We ran DFT (LDA) on hexagonal MgTe (magnesium telluride) in No. 194 (at 2 GPa) and found that its relative change in volume ΔV/V_0 is -4.311 %.
When Ta2Mo2O11 in R-3m (at 4 GPa) is calculated with PBE+D3(BJ), the relative change in volume ΔV/V_0 is -9.851 %.
When hexagonal Ni2In in No. 194 (at 6 GPa) is calculated with DFT-PBE, the relative change in volume ΔV/V_0 is -4.003 %.
We ran DFT-PBE on trigonal ZnGeNAs in No. 156 (at 5 GPa) and found that its relative change in volume ΔV/V_0 is -5.548 %.
When tetragonal HfZr3Se8 in No. 115 (at 0.5 GPa) is calculated with DFT (LDA), the relative change in volume ΔV/V_0 is -0.545 %.
When hexagonal diamond (carbon) (at 8 GPa) is calculated with DFT-PBEsol, the relative change in volume ΔV/V_0 is -1.704 %.
When rhombohedral Zr2Ti3N5 in No. 166 (at 4.5 GPa) is calculated with DFT-PBEsol, the relative change in volume ΔV/V_0 is -1.551 %.
We ran DFT (LDA) on tetragonal Hg6ZnS7 in No. 119 (at 0.5 GPa) and found that its relative change in volume ΔV/V_0 is -0.705 %.
We ran DFT-r2SCAN on tetragonal ZrMn4Al8 in No. 139 (at 8 GPa) and found that its relative change in volume ΔV/V_0 is -4.496 %.
When tetragonal Sc3Si2N3O4 in No. 119 (at 5 GPa) is calculated with DFT-r2SCAN, the relative change in volume ΔV/V_0 is -1.889 %.
We ran DFT-PBE on trigonal Mg2SSe in No. 156 (at 2 GPa) and found that its relative change in volume ΔV/V_0 is -3.649 %.
We ran DFT-PBE on hcp Mg in P63/mmc (at 1.5 GPa) and found that its relative change in volume ΔV/V_0 is -3.792 %.
We ran DFT-PBEsol on trigonal ZrSi3C2Ge2 in No. 156 (at 10 GPa) and found that its relative change in volume ΔV/V_0 is -6.565 %.
We ran DFT-PBE on B6P in R-3m (at 3 GPa) and found that its relative change in volume ΔV/V_0 is -1.464 %.
We ran DFT-PBE on hexagonal Mo2CoNiP2 in No. 189 (at 4.5 GPa) and found that its relative change in volume ΔV/V_0 is -1.742 %.
We ran DFT-r2SCAN on tetragonal RuCoNiSi6 in No. 107 (at 4.5 GPa) and found that its relative change in volume ΔV/V_0 is -2.248 %.
When tetragonal KLaCr2O6 in No. 123 (at 8 GPa) is calculated with DFT-PBE, the relative change in volume ΔV/V_0 is -4.082 %.
We ran DFT-r2SCAN on AgCuPdSn in R3m (at 3 GPa) and found that its relative change in volume ΔV/V_0 is -2.304 %.
When rhombohedral Sn3Ge3As8 in No. 166 (at 0.5 GPa) is calculated with DFT-r2SCAN, the relative change in volume ΔV/V_0 is -0.813 %.
When InGa3Se3S in P3m1 (at 1 GPa) is calculated with PBE+D3(BJ), the relative change in volume ΔV/V_0 is -3.076 %.
When rhombohedral YbZnS2 in No. 166 (at 8 GPa) is calculated with DFT-PBE, the relative change in volume ΔV/V_0 is -8.592 %.
When tetragonal TaRuCoAl in No. 99 (at 4 GPa) is calculated with DFT-PBEsol, the relative change in volume ΔV/V_0 is -1.703 %.
We ran DFT-r2SCAN on trigonal Pt2Al3 in No. 164 (at 4 GPa) and found that its relative change in volume ΔV/V_0 is -2.207 %.
We ran DFT-PBE on tetragonal NaLi2CuTiSe4 in No. 111 (at 4 GPa) and found that its relative change in volume ΔV/V_0 is -11.00 %.
We ran PBE+D3(BJ) on trigonal Hf4ZrS2Se8 in No. 164 (at 1.5 GPa) and found that its relative change in volume ΔV/V_0 is -3.747 %.
When tetragonal CuInO2 (copper indium oxide) in No. 99 (at 3 GPa) is calculated with DFT-PBE, the relative change in volume ΔV/V_0 is -6.738 %.
When trigonal FeNi5 in No. 164 (at 8 GPa) is calculated with DFT-PBE, the relative change in volume ΔV/V_0 is -3.717 %.
We ran DFT-PBE on tetragonal HfTiO4 (hafnium titanate) in No. 119 (at 15 GPa) and found that its relative change in volume ΔV/V_0 is -7.276 %.
When NbO2 in I41/amd (at 3 GPa) is calculated with DFT-PBE, the relative change in volume ΔV/V_0 is -1.695 %.
When tetragonal PtCdC2 in No. 129 (at 10 GPa) is calculated with DFT-PBE, the relative change in volume ΔV/V_0 is -7.108 %.
We ran DFT-PBE on rutile ruthenium(IV) oxide (at 3 GPa) and found that its relative change in volume ΔV/V_0 is -1.155 %.
We ran DFT-r2SCAN on tetragonal GeBi2S2Te2 in No. 119 (at 8 GPa) and found that its relative change in volume ΔV/V_0 is -11.55 %.